| compound | system | method | remark | result |
|---|---|---|---|---|
| Cl/Si(100)-(2×1) with Cl-Si-Si-Cl dimers | etch step (*Ge)(*Si)SiCl2 + HCl(g) → (*Ge)SiCl3 + *SiH (HCl breaking the Si-Si back bond; once the site has reacted with 1 Cl2; Ge in place of one of the site's Si neighbours), supercell cross-section 1.18 nm² | HSE06-D3(BJ)//r2SCAN+rVV10 | not checked against measurements; includes the strain of a crowded layer | adsorption energy before reaction (negative if bound) -0.18 eV; reaction energy (from the separated reactants to the product) -0.18 eV |
| a-SiO₂ (4.1 OH/nm²) | etch step (*O)2SiF2 + HCOOH(g) → (*O)SiF2(OCHO) + *OH (HCOOH breaking the Si-O back bond; once the site has reacted with 1 HF), Si site with initial bond lengths Si-F 1.57, 1.58 Å and Si-O 1.60, 1.61 Å, breaking the 1.61 Å bond, 1.45 nm² cell | rev-vdW-DF2//r2SCAN+rVV10 | not checked against measurements; one patch of a glass that a learned potential made; one site of one small amorphous model; the surface is metastable, as it has a lower form | adsorption energy before reaction (negative if bound) -0.66 eV; reaction energy (from the separated reactants to the product) 0.15 eV; reaction energy (from the separated reactants to the product, at the best site found) -0.28 eV |